Computed values

| compound | symmetry | method | density [g/cm³] | energy above competing phases [meV/atom] | cohesive energy [eV/atom] | states at Fermi level [per eV per atom] |
|---|---|---|---|---|---|---|
| Pd6Ag3Te | P21/m | r2SCAN meta-GGA | 11.02 | 8 | 3.70 | 0.40 |